{"formula": "SiIOC(CH3)(CHC(CH3)(O)) adsorption on Si-terminated CoSi2(111)", "xc": "rev-vdW-DF2", "shortest O-Si distance (adsorbate O, surface Si) [Å]": 1.73, "shortest C-Co distance (adsorbate C, surface Co) [Å]": 2.27, "shortest C-Si distance (adsorbate C, surface Si) [Å]": 1.94, "shortest Si-Co distance (adsorbate Si, surface Co) [Å]": 2.20, "d_min(Si_ads-Si_surf) [Å]": 2.47, "d_max(C-C) within the adsorbate [Å]": 1.51}